Calculated properties

Compound; Symmetry; System; Theory; Remark; Formation energy [eV]
orthorhombic ZnBa₂Si₃; Fmmm; neutral v_Si (site 2 of 2), 24-atom cell, chemical potentials of the pure elements; OFR2; doubtful: it includes the strain energy of another functional's geometry; 1.94
monoclinic RuTa₂Si₂; C2/m; neutral v_Ta, 30-atom cell, chemical potentials of the pure elements; r²SCAN; -; 2.63
La3CdAlS7; P63; neutral S vacancy (site 2 of 3), 24-atom cell, from the pure elements; WC; doubtful: it includes the strain energy of another functional's geometry; 2.94
trigonal Zn₃Cd₅Se₈; P3m1; neutral Znᵢ, 48-atom cell, chemical potentials of the pure elements; HSE; -; 2.04
trigonal In₆Ni₃Pd; P3m1; neutral v_In (site 4 of 6), 30-atom cell, chemical potentials of the pure elements; GGA-PBEsol; doubtful; 1.48
rhombohedral Ta₂NbV₂C₅; R3m; neutral Nb_Ta (site 2 of 2), 40-atom cell, chemical potentials of the pure elements; SCAN+rVV10; doubtful: it includes the strain energy of another functional's geometry; -0.07
rhombohedral Pt₂La₃; R3̄; neutral v_La (10-fold site), La-rich case, periodic cell with 30 atoms; r2SCAN+SOC; doubtful: it includes the strain energy of another functional's geometry; 0.80
hexagonal BiIn₂Ni₆Sb; P6̄m2; neutral Sb_In, 30-atom cell, chemical potentials of the pure elements; MACE-MPA-0 (machine-learned potential); -; -0.39
orthorhombic Cd₅Rb₂As₄; Cmcm; neutral v_Cd (site 2 of 3), 44-atom cell, chemical potentials of the pure elements; r2SCAN+D4; doubtful: it includes the strain energy of another functional's geometry; 1.52
hexagonal Zn₂Ag₃La; P6/mmm; neutral v_Ag, 36-atom cell, chemical potentials of the pure elements; r²SCAN; -; 1.02
Cd5ZnSe6; P3m1; neutral Se vacancy (site 1 of 6), 36-atom cell, from the pure elements; OFR2; doubtful: it includes the strain energy of another functional's geometry; 3.05
orthorhombic IrTa₄C₂; Cmcm; neutral Ta_Ir, 42-atom cell, chemical potentials of the pure elements; BEEF-vdW; doubtful: it includes the strain energy of another functional's geometry; 2.27
tetragonal Pt₃CoCa₂Si₄; P4̄m2; neutral Co_Pt (5-fold site), 30-atom cell, chemical potentials of the pure elements; MACE-MPA-0 (machine-learned potential); -; 0.94
TiRu3O8; P2/m; neutral O vacancy (site 4 of 4), 48-atom cell, from the pure elements; r²SCAN; -; 4.04
rhombohedral AlZn₂Au₄Sc; R3̄m; neutral Al_Sc, 32-atom cell, chemical potentials of the pure elements; AM05; doubtful: it includes the strain energy of another functional's geometry; 1.56
VAu6Cu; Pmmm; neutral Au vacancy (site 2 of 4), 32-atom cell, from the pure elements; AM05; doubtful: it includes the strain energy of another functional's geometry; 1.35
orthorhombic Pt₂Cr; Fmmm; neutral v_Pt, Cr-rich case, periodic cell with 36 atoms; r²SCAN; -; 1.55
triclinic ZnHgCd₃S₅; P1; neutral Zn_Cd (site 1 of 3), 30-atom cell, chemical potentials of the pure elements; PET-OMAD-S (machine-learned potential); -; -0.29
V11W2; R-3m; neutral W vacancy, 52-atom cell, W-rich; SG4; doubtful: it includes the strain energy of another functional's geometry; 6.12
ZrTiSi; P31m; neutral Zr vacancy, 27-atom cell, from the pure elements; r2SCAN-L; doubtful: it includes the strain energy of another functional's geometry; 4.39
monoclinic Hg₂AsCl₂; C2/m; neutral v_Cl (site 2 of 3), 40-atom cell, chemical potentials of the pure elements; r²SCAN; doubtful: a label or description may not fit the structure that was computed; 1.88
rhombohedral Cd₈S₇Se; R3m; neutral Cdᵢ, 48-atom cell, chemical potentials of the pure elements; GGA-PBEsol; -; 2.26
tetragonal PbCs₂Cl₂At₂; I4/mmm; neutral At_Cl, 35-atom cell, chemical potentials of the pure elements; r²SCAN; -; 1.31
hexagonal Pt₂YGe; P6₃/mmc; neutral v_Pt, 32-atom cell, chemical potentials of the pure elements; PET-OMAD-S (machine-learned potential); -; 1.49